DFT results

- BN (space group P-6m2): PBEsol (remark: doubtful: it includes the strain energy of another functional's geometry) energy per atom referenced to the P63/mmc structure -1.35 meV per atom
- copper monoselenide (space group Fm-3m, No. 225): PBE+D3(BJ) (remark: doubtful) energy per atom referenced to the P63/mmc structure -7.92 meV per atom
- 6H-SiC (space group P63mc): LDA energy per atom referenced to the P63/mmc structure -677.2 meV per atom